{"formula": "amorphous In-Zn oxide (In:Zn = 1:1)", "case": "Zn atom (bonded to 4 O; 3.05 Å from the defect) at an O vacancy holding one H (charge +1; as H on metal; the missing O was bonded to 2 In and 2 Zn; nearest metals Zn at 1.9 Å, In at 2.1 Å, In at 2.2 Å, Zn at 2.3 Å and Zn at 3.0 Å)", "xc": "r2SCAN", "remark": "such values missed their lab check; a learned potential made the glass", "⁶⁷Zn quadrupolar coupling constant C_Q [MHz]": 27.8, "EFG tensor asymmetry": 0.63}
{"formula": "reaction Ru(CH2CHCHCH2)(PhEt)* → Ru(cyclo[C(CHCH3)CHCHCHCHCH])(CH2CHCHCH2)* + H* on Ru(0001) precovered with 7.5 H per nm²", "case": "1.59 nm² cell, PhEt: ethylbenzene", "xc": "rev-vdW-DF2", "remark": "this method missed its lab check on clean surfaces' barriers; a bond is so stretched that an adsorbate may be little more than its pieces", "Ea from the adsorbed reactant [eV]": 0.45}
{"formula": "perovskite BaTiO3 with 1 Ba replaced by La and 1 Ti by Sc in a supercell of 8 formula units", "case": "monodomain at 0 K and constant strain, one unstressed quasi-random configuration, SG R3m, pseudocubic lattice parameters a ≤ b ≤ c", "xc": "r²SCAN+rVV10 with PBEsol's Born charges and ε∞", "remark": "this method missed its lab check; the cell is polar, so this may be a frozen ferroelectric's response", "avg. static dielectric constant κ": 53.1, "static εr (E ∥ a)": 53.1, "static dielectric tensor component εbb": 53.1, "static permittivity εc": 53.1}
{"formula": "aluminum nitride AlN", "case": "hafnium substitutional on aluminum, charge -1, spin 1, about Cs symmetry, nucleus: Al with 4 N at 1.87 to 1.91 Å, 5.35 Å from the atom with the most spin, mean of 2 alike", "xc": "r²SCAN on HSE06 geometries", "remark": "the ground state is unsure", "²⁷Al quadrupolar coupling constant [MHz]": 2.61, "integrated spin magnetization in the atom's Voronoi volume [electrons]": 0.008}
{"formula": "gallium arsenide GaAs", "sg": "F-43m", "case": "O-on-As substitution at the Ga-core perfect 60° dislocation, Burgers vector 1/2⟨110⟩, line along ⟨110⟩, glide plane (111), core structure: glide set, with a 5/7 ring and a single period, one defect per 16.0 Å of line", "xc": "r2SCAN", "remark": "this method missed its lab check in Si", "defect–dislocation binding energy for q = 0, positive for attraction [eV]": 1.38}
{"formula": "β-Si3N4", "case": "hafnium–oxygen defect pair (Hf_Si–O_i), charge -1, spin 1/2, about C1 symmetry, nucleus: Hf with 4 N at 1.99 to 2.08 Å and 1 O at 2.04 Å, part of the defect, 2.04 Å from the atom with the most spin", "xc": "HSE06", "remark": "this charge is never the stable one; the isotropic part lacks core polarization", "¹⁷⁷Hf principal hyperfine coupling constant (smallest in magnitude) [MHz]": -27.6, "¹⁷⁷Hf A-tensor eigenvalue of intermediate magnitude [MHz]": -31.6, "principal component of A(¹⁷⁷Hf) with the largest absolute value [MHz]": -32.8}
{"formula": "TaCl5 on θ = 0.5 ML O (threefold hollows, 2×1) on W(110)", "case": "molecularly adsorbed at 0.88 per nm²", "xc": "r²SCAN+rVV10", "remark": "not checked against measurements; at best metastable, as a reacted form is lower in r2SCAN+rVV10", "binding energy to the surface (negative if bound) [eV]": -1.74}
{"formula": "hydroxylated monoclinic HfO2(-111) slab carrying 2.3 bridging and 2.3 terminal OH groups per square nanometer", "case": "band of the bend of OH bonded to Hf and Zr (mixed with the Zr-O stretch of OH bonded to Hf and Zr; symmetric Hf-O stretch of OH bonded to two Hf; the lower in wavenumber of 2 such; one mode per cell) at the reacting site after the step O-H* + ZrCl4 → O-ZrCl3* + HCl, 1.3 nm² supercell", "xc": "r²SCAN+rVV10", "remark": "such values missed their lab check in r2SCAN+rVV10; the product may have lower forms; less sure, as it couples to atoms that were held", "harmonic normal-mode frequency [1/cm]": 493}
{"formula": "Al(dmap)Cl adsorbed on Al/Cu-terminated η2-CuAl(001) (axes b < c < a)", "case": "dmap: 1-dimethylamino-2-propoxide", "xc": "rev-vdW-DF2", "total net Bader charge summed over the adsorbate atoms [e]": -0.73, "Δφ on adsorption at 1.23 nm² per adsorbate [eV]": -1.51, "wavenumber of the stiffest harmonic adsorbate mode [1/cm]": 3054}
{"formula": "an extra Ni atom in amorphous Zn2SiO4", "case": "charge +1, mean over cells' lowest sites", "xc": "r2SCAN", "remark": "this method missed its lab check; a learned potential made the glass", "first-neighbour distance of the Ni atom [Å]": 1.92}
{"formula": "Ni(iPr-dad)2 adsorbed on Ni/Si-terminated NiSi(111) precovered with 1.3 N(CH3)2 per nm²", "case": "1.54 nm² cell, iPr-dad: 1,4-diisopropyl-1,4-diazabutadiene", "xc": "rev-vdW-DF2", "remark": "this method missed its lab check on clean surfaces", "ΔE_ads (negative for stable adsorption) [eV]": -1.68, "adsorption energy penalty vs. the clean surface (positive = weaker binding) [eV]": 0.18}
{"formula": "amorphous In-Ga-Zn oxide (In:Ga:Zn = 3:2:1)", "case": "In atom (bonded to 5 O at 2.05 to 2.26 Å), defect-free, quenched sample 8", "xc": "r²SCAN with semicore states", "remark": "such values missed their lab check, which had only other elements; a learned potential made the glass", "quadrupole coupling constant C_Q of ¹¹⁵In [MHz]": 148}
{"formula": "amorphous In-Zn oxide (In:Zn = 5:1)", "case": "O atom (of a hydroxyl; neighbours In at 2.23 Å (which has 5 O), In at 2.23 Å (5 O), In at 2.27 Å (6 O); H at 0.988 Å; 0.99 Å from the defect) at interstitial H (charge +1; as a hydroxyl; nearest metals In at 2.6 Å, In at 2.8 Å, In at 2.9 Å, In at 2.9 Å and In at 3.1 Å), 1 eV broadening, energy scale calibrated to ZnO's measured peak", "xc": "r²SCAN with a full core hole", "remark": "not checked against measurements; a learned potential made the glass", "O K-edge σ_abs at peak 1 of 2 [Mb]": 1.30, "σ_peak (O K-edge, 2nd of 2 peaks) [Mb]": 0.43}
{"formula": "C", "sg": "Fd-3m", "case": "substitutional lithium, total magnetic moment 2 μB for q = -1 and 1 μB for q = -2", "xc": "HSE06", "E(−/2−) - E_VBM [eV]": 3.30, "E_CBM - E(−/2−) [eV]": 1.99}
{"formula": "bixbyite In2O3", "sg": "Ia-3", "case": "Os on In's site, on the In site with 6 O neighbours at a mean 2.19 Å, net spin 2 μB at charge +3 and 3 μB at charge +2, in a metastable form at charge +2", "xc": "DD-r²SCAN", "E(3+/2+) - E_VBM [eV]": 1.28, "E_CBM - E(3+/2+) [eV]": 2.24}
{"formula": "amorphous indium zinc oxide with an atomic In:Zn ratio of 2:1", "case": "O atom (bonded to 2 In and 2 Zn; to 1 In and 2 Zn without the defect; 2.82 Å from the defect) at an O vacancy holding one H (charge -1; as H on metal; the missing O was bonded to 2 In and 1 Zn; nearest metals In at 1.4 Å, In at 2.0 Å, Zn at 3.1 Å, Zn at 3.2 Å and In at 3.7 Å)", "xc": "r2SCAN", "remark": "such values missed their lab check; a learned potential made the glass; metals trap two of the electrons, and in HSE06 such forms are almost never as stable as charge +1; includes a lasting rearrangement of the glass", "¹⁷O C_Q [MHz]": -2.35, "EFG tensor asymmetry": 0.43}